Calculated properties

Cr4AlB6 (space group Cmmm); r2SCAN; mean atomic volume: 8.5 Å³ per atom
Zn3MgO4 (space group No. 8); r2SCAN; C44: 43.0 GPa; C55: 46.8 GPa; C66: 41.8 GPa; C15: 2.4 GPa; C25: -5.6 GPa; C35: -3.8 GPa
InBiO3 (space group No. 62); r2SCAN; shear modulus of elasticity: 60.4 GPa; modulus of elasticity: 159 GPa; Poisson coefficient: 0.32; ρ_calc: 8.99 g/cc; bulk modulus under hydrostatic loading: 148 GPa; universal elastic anisotropy index: 0.14
Ac2PuO6 (space group Pnnm); r2SCAN+U; spin splitting between the valence band edges: 0.72 eV; opposite-spin conduction band edge above the CBM: 0.77 eV
PdRh8 (space group No. 139); r2SCAN; L* (CIELAB colour): 92; redness (a*): 0.00; CIE 1976 b* coordinate: 3; colour coordinate C* (CIELAB): 3
Ru5Sc2SiB2 (space group No. 127); r2SCAN; Vzz at the Sc nucleus: -3.17 ×10²¹ V/m²; EFG asymmetry (Sc): 0.73; modulus of the scandium nuclear quadrupole coupling e²Qq/h: 16.8 MHz; highest nuclear quadrupole resonance frequency of scandium: 3.40 MHz; Vzz at the Si nucleus: 2.88 ×10²¹ V/m²; EFG asymmetry (Si): 0.00
MnTlKBr4 (space group No. 11); r2SCAN+U+rVV10; Vzz at the K nucleus: 0.81 ×10²¹ V/m²; EFG asymmetry (K): 0.96; modulus of the potassium nuclear quadrupole coupling e²Qq/h: 1.18 MHz; highest nuclear quadrupole resonance frequency of potassium: 0.672 MHz; Vzz at the Tl nucleus: -4.03 ×10²¹ V/m²; EFG asymmetry (Tl): 0.82
Y4GeSbTe2 (space group No. 10); r2SCAN+rVV10; formation energy: -1.50 eV per atom